When tungsten monohydride (space group #194) (under biaxial strain of -4.5% in the (0001) plane, other dimensions fixed) is calculated with MACE-MPA-0 (machine-learned potential) (remark: without LO-TO splitting), the top zone-centre optical mode is 1379 1/cm. When Al3Co4Si4 (space group #217) is calculated with MS2, the mean atomic volume is 13.8 Å^3/atom. We ran DFT-PBEsol on CdMg2S2Te3Zn2 (space group #8) and found that its effective mass of electrons is 0.14 m_e. We ran DFT-PBEsol on Pb2Se5Sn4Te (space group #156) and found that its calculated VBM–CBM gap is 0.24 eV. We ran PET-OMAD-S (machine-learned potential) on BaPdZn2 (space group #166) ((0001)-plane biaxial strain: +1.2%) and found that its mean atomic volume is 23.7 Å^3/atom. We ran DFT-PBEsol on ScAg3As2O8 (space group C2/m) (at 4 GPa) (remark: without LO-TO splitting) and found that its top zone-centre optical mode is 834 1/cm. When NiSe4Te (space group #2) is calculated with DFT-HSE06, the calculated VBM–CBM gap is 0.00 eV. When Hg3MgSSe3 (space group #6) is calculated with PET-OMat-S (machine-learned potential), the elastic Debye temperature θ_D is 165.2 K. We ran PET-MAD-S 1.6+D3(BJ) (machine-learned potential) on BrCl3Hf2S4 (space group #1) and found that its bulk modulus B is 24 GPa. When WMoS3Se (space group P3m1) (+2.4% uniaxial strain along [0001]) is calculated with PBEsol on HSE06 bands + spin-orbit coupling, the electron mobility averaged over all directions at 300 K is 211.5 cm²/Vs, the longitudinal electron mobility (parallel to stress, 300 K) is 0.028 cm²/Vs, the mean electron mobility transverse to the applied stress at 300 K is 317.2 cm²/Vs, the direction-averaged hole drift mobility at 300 K is 196.4 cm²/Vs, the hole mobility parallel to the applied stress at 300 K is 115.7 cm²/Vs and the mean transverse hole mobility μ_h (⊥ loading axis, T = 300 K) is 236.8 cm²/Vs. We ran r²SCAN+rVV10 on SnPbSi2O8 (space group C2/m) and found that its mean atomic volume is 10.2 Å^3/atom. We ran rMS-RPBEl on PdTi4 (space group #139) and found that its mean atomic volume is 16.6 Å^3/atom. When scheelite-type lutetium vanadate is calculated with GAM (remark: doubtful: it includes the strain energy of another functional's geometry), the heat of formation is -2.54 eV/atom. When Cd2O6SrTe (space group #148) is calculated with MACE-MPA-0+D3(BJ) (machine-learned potential), the single-crystal elastic constant C44 is 50.31 GPa, the ν_H is 0.292, the longitudinal wave velocity of the polycrystalline aggregate is 5.293 km/s, the transverse elastic wave velocity in the polycrystal is 2.867 km/s and the elastic Debye temperature θ_D is 393.6 K. We ran evGW0@r²SCAN on tetragonal platinous sulfide (uniaxial [100] strain of +2%, laterally clamped) and found that its calculated smallest direct gap is 1.502 eV. Measurements on unstrained PtS (P42/mmc) find an optical gap of 0.8 eV (298 K). We ran MACE-MPA-0 (machine-learned potential) on HfFeNiSi2 (space group I-4m2) and found that its arithmetic mean of the Voigt and Reuss shear moduli is 77.84 GPa, its VRH Young's modulus is 203.1 GPa, its single-crystal elastic constant C11 is 246.6 GPa, its single-crystal elastic constant C12 is 118.4 GPa, its single-crystal elastic constant C13 is 140.7 GPa and its single-crystal elastic constant C33 is 271.7 GPa.